HSE06 at r2SCAN's lattice gives C on Si's site next to S on C's site in 4H-SiC [P63mc] (4H polytype, charge 0, Cs symmetry) a mean distance from C to 3 C neighbours (for the defect's C) of 1.613 Å.